{"compound": "amorphous In-Ga-Zn oxide (In:Ga:Zn = 2:1:1)", "system": "O atom (bonded to 3 In at 2.00 to 2.11 Å), defect-free, quenched sample 5", "method": "HSE06 on r²SCAN geometries", "remark": "such values missed their lab check; a learned potential made the glass", "¹⁷O quadrupolar coupling constant C_Q [MHz]": 5.05}
{"compound": "O-site F in amorphous In-Zn mixed oxide ([In]:[Zn] = 5:1)", "system": "at an O site originally bonded to Zn at 1.87 Å, Zn at 1.91 Å, In at 2.03 Å, Fermi level at the conduction band minimum, against ½F2 and ½O2", "method": "HSE06 (relaxed in HSE06)", "remark": "a learned potential made the glass; not checked against measurements; one site in one model", "formation energy at charge +1 [eV]": -1.90}